At the r2SCAN meta-GGA level, Ca on In's site in zinc-blende InAs [F-43m] (charge -1) shows a Ca-As bond length (4 nearest As atoms) of 2.80 Å.